DFT results

* Sr<sub>3</sub>Bi<sub>2</sub> (tristrontium dibismuthide) in R-3c: PET-MAD-S 1.6 (machine-learned potential) lowest Γ-point phonon frequency excluding acoustic modes (imaginary reported as negative) 58.42 1/cm
* Ga<sub>2</sub>Mn<sub>2</sub>S<sub>5</sub> in P-3m1, ferromagnetic configuration: rev-vdW-DF2 V/N 19.4 Å³/atom
* CdNaRbTe<sub>2</sub> in P2/m: BLYP (remark: doubtful: it includes the strain energy of another functional's geometry) total energy with respect to the I-4m2-ordered phase -1.569 meV per atom
* Re2SiGe in P21: HISS density of states within about 0.2 eV of the Fermi energy 0.474 states/eV per atom